We ran r²SCAN+rVV10 on a lone Zr ad-atom on Re(0001) (remark: this method missed its lab check on metal adatoms) and found that its atomic adsorption energy with respect to the isolated atom (negative means binding) is -6.469 eV.
When one Ru ad-atom on Ru(0001), θ_Cl = 1/4 is calculated with RPBE (remark: the same calculation in r2SCAN+rVV10 missed its lab check on metal adatoms; the adatom is metastable, as it's lower once it enters or rearranges the surface; the added element's arrangement is assumed), the atomic adsorption energy with respect to the isolated atom (negative means binding) is -4.883 eV.
When a single Os atom adsorbed on monolayer 1T-ZrS2 is calculated with rev-vdW-DF2 (remark: the same calculation in r2SCAN+rVV10 missed its lab check on metal adatoms), the atomic adsorption energy with respect to the isolated atom (negative means binding) is -5.668 eV.
We ran RPBE on a single Co adatom on Ti(0001) with both in-plane lattice constants reduced by 3% (remark: the same calculation in r2SCAN+rVV10 missed its lab check on metal adatoms; probably depends on the cell's size; functionals disagree on its spin; the clean slab's structure differs between functionals) and found that its atomic adsorption energy with respect to the isolated atom (negative means binding) is -4.376 eV.